Computed values

With RPBE, we obtain for MoAl2 (I41/amd, #141) (at 4 GPa) a D(E) averaged from about 0.4 eV below to about 0.4 eV above EF of 0.762 states/eV per atom.
With rev-vdW-DF2, we obtain for BN (P-6m2, #187) (+3% uniaxial strain along [11-20], other dimensions held) a strain energy per atom of 20.69 meV atom⁻¹ and a stress along the uniaxial loading direction (positive for tension) of 24.60 GPa.